First-principles data

With HSE06, we obtain for hexagonal Y3CuZrS7 (P6_3mc) a theoretical smallest direct gap of 2.645 eV.